Calculated properties

According to ωB97M-V//ωB97X-D3(BJ), the gas-phase dissociation YCl3(PMe3)⁺ → YCl3⁺ + PMe3 (remark: not checked against measurements) has a 0 K dissociation energy of 3.39 eV.